{"formula": "otherwise bare Ge(001)-(2×1)", "case": "reaction SiH2* → SiH* + H* (decomposition of an adsorbed fragment; the group's H moves to a surface Ge atom that is bonded to its site) bridging neighbouring atoms of two dimers in one row (Ge and Ge), 2.56 nm² cell", "xc": "r2SCAN+rVV10", "zero-point correction to the activation barrier [eV]": -0.09, "zero-point correction to the reaction energy [eV]": -0.03}
{"formula": "a-Ta2O5 (4.7 OH/nm²)", "case": "reaction MoCl5 → MoCl4* + Cl* at a full inhibitor layer of aniline (bound by aniline + OH* → C6H6N* + H2O; 3.9 per nm²), less one molecule per cell,, 1.27 nm² cell, gas at 10 Pa", "xc": "transition-state theory on rev-vdW-DF2//r2SCAN+rVV10", "remark": "not checked against measurements; a product has no bond to the surface, and might desorb; an unconfirmed saddle; one patch of a glass that a learned potential made; the adsorbed precursor is ionized, so this holds only at about one per cell; the product can fall back, so it assumes a further step that takes 1 s; the slab has a lower form; with estimated vibrations", "log10 of the net rate per site in s⁻¹, ignoring competing reactions (250 °C)": -7.3, "log10 of the net rate per site in s⁻¹, ignoring competing reactions (400 °C)": -8.6, "log10 of the net rate per site in s⁻¹, ignoring competing reactions (550 °C)": -9.4}
{"formula": "amorphous InGaZnO4", "case": "Zn atom (bonded to 5 O; 3.75 Å from the defect) at interstitial H (charge -1; as a hydroxyl; nearest metals Zn at 2.3 Å, Zn at 2.5 Å, Ga at 2.6 Å, Zn at 2.6 Å and Ga at 2.7 Å)", "xc": "r2SCAN meta-GGA", "remark": "such values missed their lab check; a learned potential made the glass; metals trap two of the electrons, and in HSE06 such forms are almost never as stable as charge +1", "quadrupole coupling C_Q of ⁶⁷Zn [MHz]": -14.9, "field-gradient asymmetry η": 0.62}
{"formula": "an adlayer of CH3C on Ni/Si-terminated NiSi(010) (axes b < a < c)", "case": "1.16 nm² cell", "xc": "r2SCAN+rVV10//rev-vdW-DF2", "remark": "not checked against measurements; the surface itself rearranges; at best metastable in rev-vdW-DF2", "mean formation energy per adsorbate (9.5 per nm², against CH4(g) and H2(g)) [eV]": 2.44}
{"formula": "gas-phase reaction As(OtBu)3 → As(OtBu)2 + OtBu", "xc": "ωB97M-V//PBE0-D3(BJ)", "remark": "not checked against measurements", "bond dissociation enthalpy at 298 K [kJ/mol]": 323.2, "Gibbs energy of reaction at 298 K and 1 bar [kJ/mol]": 261, "Gibbs energy of reaction at 500 K and 1 bar [kJ/mol]": 217, "Gibbs energy of reaction at 700 K and 1 bar [kJ/mol]": 174}
{"formula": "threefold-coordinated Si atom bonded to two Si and one O, close to the interface of HfO2/SiO2 on Si(001)", "case": "0.6 Å into the Si from interface 1, the upper (001) face of Si against SiO2, total charge 0, reaction: Si-H + HF → Si-F + H2", "xc": "r2SCAN+rVV10 + transition-state theory with a kT/h prefactor", "remark": "one path at one site in one model; not checked against measurements", "log10 of the zero-point-corrected forward rate per second (at 125 °C)": 4.2, "log10 of the zero-point-corrected forward rate per second (at 400 °C)": 8.0, "log10 of the zero-point-corrected reverse rate per second (at 125 °C)": -21.8, "log10 of the zero-point-corrected reverse rate per second (at 400 °C)": -7.4}
{"formula": "monoclinic hafnium oxide", "sg": "P21/c, monoclinic", "case": "substitutional nickel on the hafnium site (Ni_Hf), net spin 1 μB at charge -1 and 2 μB at charge -2", "xc": "HISS", "remark": "the spin is unsure; such values missed their lab check", "relaxation energy (charge -1, from the geometry of charge -2) [eV]": 1.15, "Huang Rhys factor (charge -1, from the geometry of charge -2)": 23, "effective phonon energy (charge -1, along the -1/-2 configuration coordinate) [meV]": 43, "relaxation energy (charge -2, from the geometry of charge -1) [eV]": 1.43, "Huang Rhys factor (charge -2, from the geometry of charge -1)": 33, "effective phonon energy (charge -2, along the -1/-2 configuration coordinate) [meV]": 38}
{"formula": "hydrogen interstitial in an platinum(111)/amorphous SiO2/platinum(111) stack", "case": "1.7 Å from the electrode's outer plane at interface 1, 9.9×10¹³ per cm²", "xc": "LAK", "remark": "one site in one model; run without spin", "number of Bader electrons that the electrode gains from the defect": 0.00, "Bader charge of the H atom [e]": 0.01}
{"formula": "gaseous W(NtBu)(NMe2)2⁻", "case": "doublet, anion of: (tert-butylimido)bis(dimethylamido)tungsten", "xc": "ωB97X-D3(BJ)", "shortest W-N distance (center to ligand) [Å]": 1.767, "longest W-N distance (center to ligand) [Å]": 2.013, "smallest N-W-N angle [degrees]": 111, "largest N-W-N angle [degrees]": 125}
{"formula": "Ni(PF3)4 dissociation into Ni(PF3)3 and PF3 on the Ni-terminated (100) surface of δ-Ni2Si (lattice axes b < a < c)", "xc": "RPBE//rev-vdW-DF2", "remark": "the barrier may be too low, as DFT didn't follow the whole path; no saddle, as the path falls straight to the products; a reactant or product has no intact minimum; the reactant is unbound in this method, so this means little", "energy of the proposed path's top above the adsorbed reactant [eV]": 0.58}
{"formula": "the Si adatom on Si-terminated I4/mmm Pt2Si(110)", "case": "ideal cut, lowest-energy termination", "xc": "PBEsol + transition-state theory with r2SCAN vibrations", "remark": "the same calculation in r2SCAN missed its lab check on pure metals' adatoms", "log10 of the defect's own diffusion coefficient in cm²/s at 300 °C (across [-110])": -5.5, "log10 of the surface mass-transport diffusivity δD in cm³/s at 100 °C (across [-110], stoichiometric crystal)": -35.6, "log10 of the surface mass-transport diffusivity δD in cm³/s at 300 °C (across [-110], stoichiometric crystal)": -26.9, "log10 of the surface mass-transport diffusivity δD in cm³/s at 400 °C (across [-110], stoichiometric crystal)": -24.5}
{"formula": "TiN(100) (clean surface)", "case": "reaction toluidine → C7H8N* + H* (by N-H scission, with the H going to the surface's N; toluidine = p-toluidine), 1.16 nm² cell, gas at 10 Pa", "xc": "transition-state theory on optB88-vdW//r2SCAN+rVV10", "remark": "r2SCAN+rVV10 missed its lab check on sticking probabilities; with estimated vibrations", "log10 of the rate constant of the reaction from the adsorbed state in s⁻¹ (250 °C)": 5.4}